DFT results

r2SCAN predicts that InN₃Sc₂ (P-3m1) (+1% uniaxial deformation along [0001]) has a strain energy per atom of 1.249 meV per atom and a uniaxial normal stress (compression negative) of 3.671 GPa.

r²SCAN+D3(BJ) predicts that Al₂Ca₂Se₅ (P-3m1) has a lowest optical phonon frequency at Γ (imaginary shown as negative) of 38.43 1/cm.